Simulation summary

Within r2SCAN+rVV10, the band of the Si-O stretch of OH bonded to Si (mixed with the motion of the slab's own bonds; the lower in wavenumber of 2 such; 2 modes per cell) at the reacting site after the step O-H* + SiMe3(NC4H8) → O-SiMe2(NC4H8)* + CH4 on hydroxylated α-cristobalite SiO2(101) (single silanols, 4.9 OH/nm²) (1.6 nm² cell) (remark: not checked against measurements; the product may have lower forms) is found to have an IR intensity per cell from the dynamic dipole normal to the surface of 140 km/mol.